DFT results

LaP5 (010) surface (P2_1/m, #11), P-terminated, with half a plane of P, half a plane of P, P and La2P2 beneath, from the bulk band edges by hybrid DFT (HSE06) → ionization energy 4.73 eV
RbAuSe (010) surface (Cmcm, #63), Se-terminated, with Rb beneath, from the bulk band edges by r2SCAN+rVV10 → ionization energy 4.37 eV
CuMnCrO4 (001) surface (Imma, #74), Cu-terminated, with 2 O beneath, from the bulk band edges by DFT (r2SCAN) → ionization energy 4.35 eV
La3AlCrS7 (001) surface (P2_1, #4), S-terminated, with S and La beneath, from the bulk band edges by DFT (r2SCAN) → ionization energy 4.57 eV
In3AlAs4 (P-43m), (110) surface, ending in As over 2 In, from the bulk band edges by hybrid DFT (HSE06) → ionization energy 5.36 eV
Cu2InGaSe4 (103) surface (I-42m, #121), terminated by half a plane of Cu, with Se beneath, from the bulk band edges by DFT (r2SCAN) → ionization energy 4.94 eV
AgAuCl4 (001) surface (C2/c, #15), terminated by half a plane of Ag, with Cl beneath, from the bulk band edges by r2SCAN+rVV10 → ionization energy 6.88 eV
Cs2Te2 (110) surface (Pbam, #55), Cs-terminated, with Te beneath, from the bulk band edges by hybrid DFT (HSE06) → ionization energy 2.70 eV
Cu2Mg7O9 (023) surface (P-1, #2), Cu2Mg7O9-terminated, with Cu2Mg7O9 beneath, from the bulk band edges by DFT (r2SCAN) → ionization energy 4.10 eV
Li2MnSiO4 (110) surface (Pmn2_1, #31), Mn-terminated, with O beneath, from the bulk band edges by r2SCAN+U → ionization energy 4.81 eV
Rb5InPb8 (0001) surface (R-3m, #166), terminated by half a plane of Rb, with Pb beneath, from the bulk band edges by hybrid DFT (HSE06) → ionization energy 2.17 eV
Ho2Zn(SO4)2(TeO3)2 (011) surface (P-1, #2), O-terminated, with half a plane of S2O2, O, O and Ho beneath, from the bulk band edges by DFT (r2SCAN) (remark: 4f levels left out) → ionization energy 9.54 eV
hexagonal YInO3 (10-10) surface (P6_3cm, #185), O-terminated, with YInO, O and YInO3 beneath, from the bulk band edges by hybrid DFT (HSE06) → ionization energy 6.21 eV
Dy3InS6 (010) surface (Pnnm, #58), terminated by half a plane of In, with S beneath, from the bulk band edges by DFT (r2SCAN) (remark: 4f levels left out) → ionization energy 6.38 eV
NiV2Te2O10 (010) surface (P-1, #2), Te-terminated, with O beneath, from the bulk band edges by hybrid DFT (HSE06) → ionization energy 7.63 eV
ThGeO4 (100) surface (I4_1/amd, #141), O-terminated, with ThGeO2 beneath, from the bulk band edges by hybrid DFT (HSE06) → ionization energy 8.34 eV
CaSb2O4 (60-1) surface (C2/m, #12), terminated by half a plane of Sb, with O, O, O, half a plane of Sb, Ca, half a plane of Sb, O, O, O, O, O, half a plane of Sb and Ca beneath, from the bulk band edges by r2SCAN+rVV10 → ionization energy 5.39 eV
La2Ti4O11 (100) surface (C2/c, #15), O-terminated, with La beneath, from the bulk band edges by DFT (r2SCAN) → ionization energy 6.61 eV
Ba6ZrO8 (100) surface (Fm-3m, #225), O-terminated, with Ba4O2 beneath, from the bulk band edges by hybrid DFT (HSE06) → ionization energy 4.03 eV
olivine-type CaYGaO4 (100) surface, O-terminated, with 2 Ca beneath, from the bulk band edges by hybrid DFT (HSE06) → ionization energy 6.30 eV
Na(H3PO4)(H2PO4) (P2_1/c, #14), (100) facet, H-terminated, with H and O beneath, from the bulk band edges by DFT (r2SCAN) → ionization energy 8.36 eV
BaSrCu2O4 (100) surface (Amm2, #38), BaCuO2-terminated, with SrCuO2 beneath, from the bulk band edges by hybrid DFT (HSE06) → ionization energy 4.01 eV
chalcopyrite AgAlS2 (I-42d), (110) surface, ending in S over AgAl, from the bulk band edges by hybrid DFT (HSE06) → ionization energy 6.89 eV
Ga2GeTe (001) surface (I-42d, #122), terminated by half a plane of Ga, with GeTe beneath, from the bulk band edges by r2SCAN+rVV10 → ionization energy 4.62 eV